First-principles data

- tetragonal FeSe in P4/nmm, freestanding sheet, 2-layer stack: RPBE (remark: doubtful) theoretical band gap 0.00 eV